Calculated properties

KFe2Se3 in #63 (at 300 K) was studied in DFT-r2SCAN, where its cutoff frequency for 50% of the phonon heat transport in 100 nm grains equals 89 1/cm and its cutoff frequency for 90% of the phonon heat transport in 100 nm grains equals 252 1/cm.